Computed values

La2FeAlO6 (I4/m), (100) surface, 8.1 Å film / r2SCAN (remark: not the ground state) / conduction band minimum below the vacuum level 4.01 eV